{"formula": "Zr₄C₂AsSe", "sg": "P6̄m2, no. 187", "xc": "RPA@r²SCAN", "formation energy from the elements [eV atom⁻¹]": -1.25}
{"formula": "LiLuCl₄", "sg": "I4₁/a, no. 88", "xc": "mBEEF", "formation energy from the elements [eV atom⁻¹]": -2.29}
{"formula": "Hf₄BN₃", "sg": "Pm3̄m, no. 221", "xc": "DFT-r2SCAN", "formation energy from the elements [eV atom⁻¹]": -1.75}
{"formula": "La₄Y₂Ge₃Se₃", "sg": "Cm, no. 8", "xc": "r²SCAN+D3(BJ)+SOC", "remark": "doubtful: it includes the strain energy of another functional's geometry", "formation energy from the elements [eV atom⁻¹]": -1.67}
{"formula": "In₂CoAu₃Sn₃", "sg": "P3m1, no. 156", "xc": "SevenNet-l3i5 (machine-learned potential)", "remark": "not the ground state; doubtful: it relaxed to a cell whose proportions differ from the given one's by over 8%", "formation energy from the elements [eV atom⁻¹]": -0.05}
{"formula": "Mo3NbCN2", "sg": "Imm2", "xc": "PET-OMat-S (machine-learned potential)", "formation energy from the elements [eV atom⁻¹]": -0.37}
{"formula": "MoV₂Te₄", "sg": "C2/m, no. 12", "xc": "DFT-PBEsol", "remark": "doubtful", "formation energy from the elements [eV atom⁻¹]": -0.18}
{"formula": "Pd₂Te₃", "sg": "R3̄m, no. 166", "xc": "PET-OMat-S (machine-learned potential)", "remark": "doubtful: it includes the strain energy of another functional's geometry", "formation energy from the elements [eV atom⁻¹]": -0.33}
{"formula": "Pd₂AgSn", "sg": "Pmmm, no. 47", "xc": "TPSS", "remark": "doubtful: it includes the strain energy of another functional's geometry", "formation energy from the elements [eV atom⁻¹]": -0.36}
{"formula": "In2Ga2Te3S", "sg": "Cmcm", "xc": "DFT (LDA)", "remark": "doubtful: it includes the strain energy of another functional's geometry", "formation energy from the elements [eV atom⁻¹]": -0.33}
{"formula": "Ni₄Cd₃Al", "sg": "I4/mmm, no. 139", "xc": "r²SCAN+rVV10", "formation energy from the elements [eV atom⁻¹]": -0.08}
{"formula": "Y₂TaMoCSi₂", "sg": "Cm, no. 8", "xc": "DFT-HSE06", "formation energy from the elements [eV atom⁻¹]": -0.70}
{"formula": "CoCuAl₂", "sg": "Imm2, no. 44", "xc": "MACE-MPA-0 (machine-learned potential)", "formation energy from the elements [eV atom⁻¹]": -0.24}
{"formula": "Sn₂Cd₃Se₂Te₃", "sg": "C2/m, no. 12", "xc": "DFT-r2SCAN", "formation energy from the elements [eV atom⁻¹]": -0.42}
{"formula": "Ag2UF6", "sg": "P-62m", "xc": "DFT-HSE06", "formation energy from the elements [eV atom⁻¹]": -2.80}
{"formula": "Mg3AsCl3", "sg": "Pm", "xc": "DFT-HSE06", "formation energy from the elements [eV atom⁻¹]": -1.44}